- silicon on the carbon site near the interface of nitrided SiO2 on 4H-SiC(11-20), 4H-SiC side of interface 2, depth 5.3 Å, site with 4 Si neighbors: TASK (remark: one site in one model; the same calculation in HSE06 missed its lab check) effective correlation energy U (charge +1) 0.48 eV
- O_i point defect near the interface of a-Al2O3 on a-InGa3Zn2O8, 0.8 Å past interface 1 into the amorphous InGa3Zn2O8, for q = +1 bound to 1 O + 1 Zn, for q = -2 bound to 1 Al + 1 Ga + 1 Zn: HISS (remark: one site in one model; includes a wider rearrangement of the stack; the defect moves or rebonds away from this site; not converged with the cell's size; its depth differs with its charge; the same calculation in HSE06 missed its lab check) effective correlation energy U (charge -1) -1.08 eV
- N_O defect near the interface between amorphous Al2O3 and the amorphous InGaZn4O7 beneath it, layer: amorphous InGaZn4O7, distance from interface 1: 6.4 Å, bonded atoms: 1 Ga + 1 In + 2 Zn: TASK (remark: one site in one model; includes a wider rearrangement of the stack; the same calculation in HSE06 missed its lab check) effective correlation energy U (charge +1) 0.12 eV, effective correlation energy U (charge 0) -0.53 eV
- Ga vacancy near the interface between Al2O3 and In0.5Ga0.5As(110), d = 9.1 Å from interface 2 into In0.5Ga0.5As, bottom (110) face of In0.5Ga0.5As facing Al2O3, 4-fold As coordination: DFT (r2SCAN) (remark: one site in one model; the same calculation in HSE06 missed its lab check) effective correlation energy U (charge -2) 0.31 eV
- O_i point defect near the interface of a-HfO2 on a-InGaZnO4, 6.1 Å into the amorphous InGaZnO4 from interface 1, bonded to 1 In + 1 O + 1 Zn at charge 0, bonded to 3 Ga + 1 In at charge -2: TASK (remark: one site in one model; the same calculation in HSE06 missed its lab check) effective correlation energy U (charge -1) -1.42 eV
- interstitial O near the interface of SiO2 on GaN(1-100), 5.4 Å into the GaN from interface 1, bonded to 4 Ga at charge +2, bonded to 1 Ga + 1 N at charge 0: HISS (remark: one site in one model; includes a wider rearrangement of the stack; the defect moves or rebonds away from this site; the same calculation in HSE06 missed its lab check) effective correlation energy U (charge +1) 0.17 eV
- regular Si atom (as a self-trapping site) near the interface of SiO2 on Si3N4, 4-coordinated site (all N) in amorphous Si3N4, 2.4 Å away from interface 1: TASK (remark: one site in one model; the same calculation in HSE06 missed its lab check) effective correlation energy U (charge -1) 0.97 eV